* ordered Co3Al2.5Ga1.5 (Pm), Pm order with 42% unlike pairs: LDA (remark: doubtful: it includes the strain energy of another functional's geometry) energy relative to the Pm ordering with 75% unlike pairs 4.505 meV/atom